r2SCAN+rVV10 gives beryllium fluoride [P4_2/nmc, #137] (temperature: 300) a maximum over directions of the lattice thermal conductivity (LTC) at 300 K using r²SCAN with a dispersion correction of 33.1 W/(m K), an isotope-pure κph at T = 300 K, averaged over directions (BTE, r2SCAN) of 22.30 W/(m K), a r2SCAN BTE 4ph share of heat-carrying phonon scattering at T = 300 K of 13.0 %, a r2SCAN BTE mean free path Λ50 at 50% thermal conductivity accumulation at 300 K of 11.6 nm, a κph,a (300 K, r2SCAN BTE) of 33.12 W/(m K) and a κ_lat,b (300 K, BTE, r2SCAN) of 33.12 W/(m K).